[HSE06] HZO (HfZrO₄) (Pc, No. 7), V(O)-V(Zr) complex, on the O site with 1 Hf + 2 Zr neighbours at a mean 2.11 Å, net spin 1 μB at charge +1 and 0 μB at charge 0, in a metastable form at charge +1 (remark: the carrier changes its orbital on the way; such barriers missed their lab check, and real ones can be far lower): classical thermal barrier for electron capture from the 1D configuration-coordinate model, starting charge state +1 = 1.72 eV, E_b (Marcus), electron capture, q = +1 = 2.29 eV
[r2SCAN+rVV10] single adsorbed cobalt atom on (110)-oriented copper strained 1.5% in biaxial tension (remark: the adatom is metastable, as it's lower once it enters or rearranges the surface): nearest-neighbour distance to Cu at the preferred adsorption site = 2.32 Å, perpendicular height over the clean surface's highest atom, in the most favorable site = 1.10 Å, net atomic charge from Bader analysis at the most stable site = 0.16 e, abs(m_s) of the adatom from Hirshfeld partitioning, lowest-energy adsorption site = 2.05 μ_B
[HSE06] monoclinic zirconia (P2₁/c, No. 14), Mo(Zr) center, charge 0, spin 1, about C1 symmetry, nucleus: O with 1 Mo at 2.05 Å and 2 Zr at 2.06 to 2.13 Å, 2.05 Å from the atom with the most spin: ¹⁷O A_iso = 1.68 MHz, electron–nuclear dipolar coupling constant T for ¹⁷O (A∥ = A_iso + 2T) = -3.00 MHz, electric quadrupole interaction constant eQV_zz/h of O-17 = -3.01 MHz, η_EFG = 0.20, spin density integrated over the atom's Voronoi cell = 0.072 electrons, p-orbital spin population in the atom's PAW sphere = 0.028 electrons
[CCSD(T) with measured sublimation enthalpies] the reaction IrH(PF3)4(g) + 4 N2O(g) → Ir(s) + 4 POF3(g) + 1/2 H2(g) + 4 N2(g): 298 K reaction enthalpy = -13.46 eV
[RPBE ΔSCF on r2SCAN+rVV10 geometries] adsorbate-free Al(111), C atom (bonded to 2 H, O and C; one of 4 alike) of intact adsorbed Si(OEt)4, coverage 0.91 per nm² (remark: not checked against measurements; the hole is probably overscreened in this small cell): core-level C 1s binding-energy shift (relative to C bonded to 2 H, O and C in gaseous Si(OEt)4, after adding the adsorbate-free surface's work function) = -0.41 eV
[r2SCAN+rVV10] shorted metal-ferroelectric-metal structure of Pca2_1 Hf₀.₅Zr₀.₅O₂(001) with Ag(110) as top and bottom electrodes, 8 cation planes thick, ordered alloy, fcc Ag strained to fit the film, abrupt single-domain model, polarization counted from cubic fluorite (remark: this method missed its lab check; the electrode is strained by up to 6.8%; an electrode reconstructed; includes any change in the interface's bonding): change in electron Schottky barrier height on polarization reversal (P away from minus toward the electrode) = 0.47 eV, effective screening length of the metal–ferroelectric interface = 0.043 Å
[r2SCAN] amorphous Ga-Zn oxide (Ga:Zn = 2:1), Ga atom (with a share of the trapped electrons; neighbours O at 1.86, 1.99 and 2.04 Å; nearest metal Zn at 2.56 Å; 3.43 Å from the defect) at interstitial H (charge -1; as a hydroxyl; nearest metals Ga at 2.4 Å, Ga at 2.4 Å, Ga at 2.7 Å, Zn at 2.8 Å and Ga at 3.1 Å) (remark: not checked against measurements; a learned potential made the glass; metals trap two of the electrons; includes a lasting rearrangement of the glass; without the cell's charged background, about 0.2 eV higher per unit of positive charge; with the core hole its sign may differ): Ga 1s binding energy shift in the initial-state approximation, relative to the Ga mean in the pristine film = -0.22 eV, ΔE_B(Ga 1s, initial state) with respect to the same site in the defect-free cell = -0.06 eV
[r2SCAN] amorphous indium gallium zinc oxide with an atomic ratio of In:Ga:Zn = 5:1:3, In atom (bonded to 5 O; 3.87 Å from the defect) at interstitial H (charge -1; as H on metal; nearest metals Zn at 1.7 Å, In at 1.9 Å, Zn at 2.5 Å, Ga at 2.9 Å and In at 3.2 Å) (remark: not checked against measurements; a learned potential made the glass; usually not the lowest form at this charge; without the cell's charged background, about 0.2 eV higher per unit of positive charge; with the core hole its sign may differ): In 1s binding energy shift in the initial-state approximation, relative to the In mean in the pristine film = 0.21 eV, ΔE_B(In 1s, initial state) with respect to the same site in the defect-free cell = -0.12 eV
[HSE06] beta-gallium oxide, Cd(Ga) center, in its lowest form at each charge (remark: the supercell may bias an open shell's anisotropy; not checked against measurements): sensitivity of the defect formation energy to biaxial tensile strain in the (001) plane, charge state +1, electron chemical potential at the VBM = -130 meV/%, formation energy strain slope, uniaxial tension ∥ [100], q = +1, E_F − E_VBM = 0 = -12 meV/%
[PBEsol ΔSCF on r2SCAN+rVV10 geometries] adsorbate-free Ni(111), surface Ni atom (bonded to 2 H and 9 Ni; 0.1 Å above the adsorbate-free surface's top heavy atom) beside the adsorbed product of the step H2 → H* + H* (H2 dissociates at a bond to H), coverage 1.20 per nm² (remark: the product may have lower forms; about the mean of a spin-split line): Ni 2p3/2 core-level shift with respect to the substrate line = -0.05 eV
[harmonic transition-state theory on optB88-vdW//rev-vdW-DF2] surface step Al(C₂H₅)₂Cl* → Al(C₂H₅)Cl* + C₂H₅* on aluminum/copper-terminated θ-CuAl₂(101) (remark: the same calculation in rev-vdW-DF2 missed its lab check on barriers; the saddle is mainly another motion than the bond's breaking): log10 k_f(200 °C) in s⁻¹ = 7.4, log10 k_f(300 °C) in s⁻¹ = 8.3, log10 k_f(400 °C) in s⁻¹ = 8.8, log10 of the backward rate constant in site⁻¹ s⁻¹ at 300 °C and unit coverages = 8.5, log10 γ at 300 °C, γ = reaction probability per gas-surface collision = 0.0
[r2SCAN+rVV10] a bilayer of H-MoSTe (S-Mo-Te from the bottom) on H-MoSTe (Te-Mo-S from the bottom) with its upper layer shifted 1/6 of the cell's long diagonal from AbA AbA stacking, sites lettered from the bottom, anions in capitals, AbA BcB is at 1/3 (remark: not checked against measurements): energy relative to AbA BcB stacking = 54.83 meV per unit cell, vertical distance between the nearest atomic planes of adjacent layers = 3.378 Å, potential step ΔV (upper minus lower vacuum) = -13.3 mV